compound & space group & functional & mean atomic volume [Å3/atom] \\
\hline
Ag2ZnSiTe4 & I-42m & revTPSS & 30 \\